* AmOBr (americium(III) oxybromide), nanosheet, biaxially strained in plane by +0.75%: HSE06 hybrid DFT ionization potential 6.63 eV
* orthorhombic Zr₃NbMn₄ (Pmmm, orthorhombic): GGA-PBEsol volume 15.1 Å³ per atom
* tetragonal FeAgO₄ (I4̄, tetragonal): PBEsol+SOC calculated band gap 0.00 eV
* LaMnAl4 (Pmma): PET-OMat-S (machine-learned potential) lowest optical phonon at the zone centre (negative if imaginary) 94.87 cm⁻¹
* cubic Co₈Fe₄SnSi₃ (Pm3̄m, cubic): GGA-PBEsol density of states within about 0.4 eV of the Fermi level 1.091 states/eV per atom, spin polarisation near the Fermi level -64.36 %, largest spin moment on one atom 2.700 μB
* BaCaMnO4 (I4mm), +1.5% uniaxial strain along [001]: r2SCAN-L largest spin moment on one atom 2.573 μB
* rhombohedral ordered In₀.₄Ga₀.₆N (R3m, rhombohedral): GFN1-xTB (tight binding) volume 14.5 Å³ per atom
* rhombohedral ScVCr₂O₆ (R3, rhombohedral): GGA-PBEsol (remark: not the ground state) net moment 0.80 μB per atom
* hexagonal YB₂ (yttrium diboride) (P6/mmm, hexagonal), same cell size and shape as NpB₂: GGA-PBEsol density of states within about 0.4 eV of the Fermi level 0.488 states/eV per atom, shear modulus (Hill average) 158.1 GPa, Young's modulus (Hill average) 389.7 GPa, elastic constant C11 440.1 GPa, elastic constant C12 156.9 GPa, elastic constant C13 150.3 GPa
* orthorhombic InCrFBrCl (Pmm2, orthorhombic), antiferromagnetic order between adjacent (001) planes: r2SCAN meta-GGA density of states within about 0.2 eV of the Fermi level 0.094 states/eV per atom, largest spin moment on one atom 3.729 μB, energy relative to the ferromagnetic start 40.88 meV per Cr atom
* monoclinic Ca₂LaYMg₄Si₄ (C2/m, monoclinic): GGA-PBEsol elastic Debye temperature 439.1 K
* tetragonal HfSiO₄ (hafnium(IV) silicate) (I4₁/amd, tetragonal), uniaxial strain ∥ [001]: -1%: HSE06 hybrid DFT mean transverse strain 0.303 %